{"compound": "low-cristobalite SiO2(101) carrying 4.9 single (Q³) SiOH groups per 100 Å²", "system": "reaction O-Ta(NtBu)(NEtMe)2* + H2O → O-Ta(NtBu)(NEtMe)(OH)* + HNEtMe (co-reactant's ligand exchange; following O-H* + Ta(NtBu)(NEtMe)3 → O-Ta(NtBu)(NEtMe)2* + HNEtMe; the grafted Ta is bonded to one O of the surface), 1.63 nm² surface cell", "method": "HSE06-D3(BJ)//r2SCAN+rVV10", "remark": "r2SCAN+rVV10 missed its lab check on barriers; a higher saddle may lie on the way; a lower path may exist; the reference surface relaxed to a lower form", "activation energy from the adsorbed state [eV]": 0.61, "relative energy of the TS (separated reactants = 0) [eV]": -0.09, "reverse barrier from the adsorbed products [eV]": 0.51}